Calculated properties

* KMn4As3 in P4/mmm: r2SCAN density 4.55 g/cc, formation energy with respect to competing phases -38 meV per atom, atomization energy per atom 3.36 eV per atom